Simulation summary

BeSO4·H2O [Cc] was studied in PBE, where its energy of formation equals -1.54 eV/atom. Measurements on BeSO4(H2O) (phase not stated) find a formation enthalpy of -361 kcal/mol, or -1.74 eV/atom (298 K). tetragonal CdTe [I4₁md] was studied in r2SCAN+D4, where its energy of formation equals -0.20 eV/atom. As measured, CdTe (F-43m) has a formation enthalpy of -92.5 kJ/mol (single crystal, 298 K). Within r2SCAN, tetragonal KVO₂ [I4̄2d] is found to have an energy of formation of -2.24 eV/atom. Within LAK, tetragonal SrBe₂P₂ [I4/mmm] is found to have an energy of formation of -0.77 eV/atom. monoclinic Ca₃P₃N₇ [P2/c] was studied in r2SCAN, where its energy of formation equals -1.16 eV/atom. monoclinic CoMnO(AsO₄) [C2/c] was studied in r2SCAN, where its energy of formation equals -1.54 eV/atom. Within r2SCAN+rVV10, hexagonal PbBiTe₂Br [P6₃mc] is found to have an energy of formation of -0.53 eV/atom. WB3P5 [P63mc] was studied in r2SCAN, where its energy of formation equals -0.43 eV/atom. Th5Pt2In4 [Pbam] was studied in r2SCAN, where its energy of formation equals -0.75 eV/atom. Within r2SCAN, berlinite (AlPO₄) [P3₁21] is found to have an energy of formation of -2.87 eV/atom. When AlPO4 (P3121) is measured, the formation enthalpy is -1734 kJ/mol (hexagonal, 298.15 K). Tl2CdSnSe4 [P4/nbm] was studied in r2SCAN+rVV10, where its energy of formation equals -0.55 eV/atom. hexagonal AgBi₃S₅ [P6₃/mcm] was studied in r2SCAN+D4, where its energy of formation equals -0.23 eV/atom. As measured, AgBi3S5 (C2/m) has a formation enthalpy of -323.4 kJ/mol (298 K, EMF). Within r2SCAN, orthorhombic Sc₃Fe₄AlGe [I2₁2₁2₁] is found to have an energy of formation of -0.33 eV/atom. Within PBEsol, monoclinic Ti₆Mn₇H₂ [C2/m] is found to have an energy of formation of -0.28 eV/atom. Within r2SCAN+rVV10, monoclinic ZnSi(OH)₆ [P2₁] is found to have an energy of formation of -1.57 eV/atom. Within r2SCAN, monoclinic Fe₂Ga₂SiN₅ [C2] is found to have an energy of formation of -0.54 eV/atom.